Computed values

r2SCAN ΔSCF predicts that an O atom (neighbours In at 2.01 Å (which has 5 O), In at 2.09 Å (6 O), In at 2.11 Å (6 O)) in amorphous InGaZnO4 of low density (4.75 g/cm³) (defect-free, quenched sample 6) (remark: not checked against measurements; a learned potential made the glass) has a XPS chemical shift ΔEb of the O 1s level relative to its mean in the defect-free film of -0.14 eV.